Simulation summary

crystal, symmetry, system, method, remark, surface energy σ [J/m^2]
Ti4C2SSe, P-6m2, "(11-20) surface, 6.4 Å film", PET-OMat-S (machine-learned potential), -, 1.98
Ti2WRh, P4/mmm, "(110) surface, 8.7 Å film", DFT-LDA, doubtful: it includes the strain energy of another functional's geometry, 2.78
In2PSb, P21/m, "(001) surface, 10.8 Å film", HSE06 hybrid DFT, doubtful: it includes the strain energy of another functional's geometry, 0.24
AlW2(11-20), No. 164, 6.6 Å film, r2SCAN meta-GGA, -, 2.66
GaMo2C(11-20), No. 160, 4.5 Å film, HSE12, doubtful: it includes the strain energy of another functional's geometry, 2.47
Li2NaSb(110), No. 225, 21.5 Å film, MS0, doubtful: it includes the strain energy of another functional's geometry, 0.53
In2TaTi3(110), No. 123, 7.0 Å film, r2SCAN meta-GGA, -, 1.76
Mg2Si, P4/nmm, "(100) surface, 6.2 Å film", sX-LDA, doubtful: it includes the strain energy of another functional's geometry, 0.95
Al4GaY5(110), No. 123, 7.5 Å film, DFT (PBEsol), -, 1.29
CaAu2GaAl, I-4m2, "(100) surface, 4.1 Å film", SevenNet-0 (machine-learned potential), -, 0.67
PdCo2Ti2(101), No. 127, 6.6 Å film, DFT (PBEsol), -, 2.37
WCr4, I4/m, "(110) surface, 4.6 Å film", DFT (PBEsol), -, 3.78